Calculated properties

The (0001) surface of Bi$_3$Au$_3$Ba (#176) (7.2 Å thick film) was studied in WC, where its valence band maximum below the vacuum level equals 3.63 eV.

The (11-20) surface of IrMgRbCl$_6$ (#149) (9.4 Å thick film) was studied in HSE06, where its valence band maximum below the vacuum level equals 7.20 eV.

Within r²SCAN, a (10-10) film of AuYbSb (~8 Å thick) (remark: 4f levels left out) is found to have a valence band maximum below the vacuum level of 4.44 eV.

Within HSE06+D3(BJ), a sheet of ReNb$_3$Se$_8$ (#8) (1 monolayer) is found to have a valence band maximum below the vacuum level of 5.73 eV.

Within HLE17, the (11-20) surface of HgIn4P4S (R3m) (4.2 Å film) is found to have a valence band maximum below the vacuum level of 6.71 eV.

The (001) surface of pyroxene CoSrGe$_2$O$_6$ (10.5 Å thick film) was studied in PBEsol, where its valence band maximum below the vacuum level equals 4.07 eV.

Within r²SCAN, a (101) film of RbIF (about 8 Å thick (on the ordered crystal's own axes)) is found to have a valence band maximum below the vacuum level of 4.43 eV.

the (010) Cd3SSeTe surface (Cc) (11.3 Å film) was studied in LDA, where its valence band maximum below the vacuum level equals 5.70 eV.

The (100) surface of GaB$_4$As$_5$ (#44) (6.9 Å thick film) was studied in PBEsol, where its valence band maximum below the vacuum level equals 5.37 eV.

The (100) surface of PtTiSr$_2$O$_6$ (#87) (11.0 Å thick film) was studied in HISS, where its valence band maximum below the vacuum level equals 7.17 eV.

The (11-20) surface of wurtsalt ZrZnN$_2$ (9.8 Å thick film) was studied in HSE06, where its valence band maximum below the vacuum level equals 4.86 eV.

Within r²SCAN, the (10-11) surface of CaIr2O6 (P-31m) (6.6 Å film) (remark: doubtful) is found to have a valence band maximum below the vacuum level of 5.29 eV.